First-principles data

HfN$_{4}$Sc$_{2}$U [I4/mmm, no. 139] by r2SCAN meta-GGA => density 9.51 g/cm^3, cohesion energy 6.80 eV atom⁻¹, Fermi-level density of states 0.44 per eV per atom